ZrPdGa2 (Pnma) / r2SCAN / solar absorptivity of the opaque material: 44 % / luminous transmittance of a 10 nm thick film: 17 % / energy width ΔE of the hyperbolic window: 0.00 eV / average interband ε₂ between 800 and 2500 nm: 34
Sr2Si (P63/mmc) / r2SCAN / solar absorptivity of the opaque material: 56 % / luminous transmittance of a 10 nm thick film: 25 % / energy width ΔE of the hyperbolic window: 0.00 eV / average interband ε₂ between 800 and 2500 nm: 7.4